Compound & Space group & System & Method & Remark & Result \\
\hline
a Ga dangling bond (backed by two Sb and one O) near the interface of Al2O3 on Ga-terminated GaSb(001) & - & 0.0 Å into the GaSb from interface 1, the upper cation-terminated (001) face of GaSb against Al2O3 & HISS & one site in one model; shallow levels aren't counted & q(E$_F$ = E$_{VBM}$), GaSb 1 e; stable charge state for the Fermi level at the GaSb conduction band minimum -1 e \\
acid hydrolysis of the Si–N bond in the silicon nitride cluster model Si(NH2)3-NHSi(OH)3 by H3O⁺ in aqueous solution & - & 3 further explicit waters, etchant at 1 mol/L, associative path & ωB97M-V/SMD//B3LYP-D4 & this method missed its lab check; in ωB97M-V/SMD it lies below a neighboring minimum, so is no barrier from that side & Gibbs free energy of the second transition state (H transfer) relative to the separated reactants at 25 °C -9.4 kJ mol⁻¹ \\
SiH$_3$SiH adsorbate on Mo$_3$Si(110), Si-terminated & - & - & rev-vdW-DF2 & an adsorbate has partly split & shortest silicon-silicon bond from adsorbate to surface 2.35 Å; nearest-neighbour Si_ads–Mo_surf distance 2.47 Å; nearest-neighbour H_ads–Mo_surf distance 1.83 Å; longest intra-adsorbate Si-H bond length 1.70 Å; length of the Si–Si bond in the adsorbed state 2.72 Å \\
the reaction CH2C* → CHC* + H* on Si/Ti-terminated C54-TiSi2(131) (axes a < b < c) & - & - & RPBE//rev-vdW-DF2 & - & activation energy from the adsorbed reactant 1.20 eV \\
Al(CH$_3$CH(CH$_2$)CH$_3$)* decomposition to Al* and CH$_3$CH(CH$_2$)CH$_3$* on aluminum-terminated RuAl(100) & - & - & harmonic transition-state theory on RPBE//rev-vdW-DF2 & - & decadic logarithm of the forward rate coefficient in s⁻¹ at 200 °C 10.1; decadic logarithm of the forward rate coefficient in s⁻¹ at 300 °C 10.5; decadic logarithm of the forward rate coefficient in s⁻¹ at 400 °C 10.8; common logarithm of the rate constant of the back reaction in s⁻¹ per site, at 300 °C and unit coverages 7.5 \\
pristine Ru(0001) & - & Ga atom (in ClGa; bonded to Cl, and to 3 Ru of the surface) of reacted GaCl3 (split into ClGa (on Ru) and 2 × Cl (on Ru)), coverage 0.99 per nm² & r2SCAN+rVV10 & other products may be lower & d(Ga–Cl) 2.12 Å; shortest Ga(adsorbate)–Ru(surface) bond length 2.53 Å; distance from Ga to the farthest surface Ru atom bonded to it 2.57 Å; vertical distance above the highest heavy atom of the adsorbate-free surface 2.0 Å \\
free-standing rock-salt (Fm-3m) MgO(110) slab with 7 cation layers & - & bare & one-shot HSE06 on r2SCAN+rVV10 orbitals and geometries & not checked against measurements; the k-mesh can miss a band edge & E$_{ea}$ relative to the bulk conduction-band edge (mean of both sides) 0.08 eV \\
amorphous In-Ga-Zn oxide (In:Ga:Zn = 10:1:1) & - & In atom (bonded to 6 O at 2.12 to 2.44 Å), defect-free, quenched sample 2 & LAK on r2SCAN geometries & such values missed their lab check, which had only other elements; a learned potential made the glass & C_Q(¹¹⁵In) 169 MHz \\
monoclinic HfO$_2$ & P2$_1$/c & nitrogen interstitial, charge 0, spin 1/2, about C1 symmetry, nucleus: N with 1 O at 1.39 Å and 3 Hf at 2.19 to 2.77 Å, part of the defect and with the most spin & HSE & - & a$_{iso}$(¹⁴N) 25.2 MHz; ¹⁴N dipolar HFCC A$_{dip}$ (A∥ = A$_{iso}$ + 2A_dip) 38.2 MHz; e²Qq/h (¹⁴N) -6.25 MHz; EFG asymmetry (V$_{xx}$ − V$_{yy}$)/V$_{zz}$ 0.66; spin-up minus spin-down electron count in the atom's Voronoi cell 0.711 electrons; s-orbital spin population in the atom's PAW sphere 0.018 electrons \\
gas-phase reaction Al(CH3)2I → Al(CH3)2 + I & - & - & r2SCAN-D4//PBE0-D3(BJ) & not checked against measurements & molar enthalpy of reaction at 298 K 353.0 kJ mol⁻¹ \\
aqueous [VO2F3]²⁻ & - & trigonal bipyramidal, singlet & ωB97M-V/SMD//B3LYP-D4 with 12 explicit outer waters & - & total IAO charge of the explicit outer hydration shell -0.44 e \\
wurtzite AlN with In on 16.7% of the cation sites and Gd on 16.7% of the cation sites & - & stress-free, one quasi-random Al32In8Gd8N48 cell & HSE & - & static dielectric constant perpendicular to c at fixed strain 9.74; static dielectric tensor component ε$_{33}$ at fixed strain 11.65 \\